When HfMnCoPt (Pmmm) (-0.5% biaxial strain in the (001) plane) is calculated with DFT-PBEsol, the longest distance from Mn to its first shell of neighbours is 2.799 Å and the strain normal to the (001) plane is 0.525 %. We ran DFT (r2SCAN) on orthorhombic MnAl6 (-2.25% uniaxial strain along [001]) and found that its longest distance from Mn to its first shell of neighbours is 2.632 Å and its mean transverse strain is 0.590 %.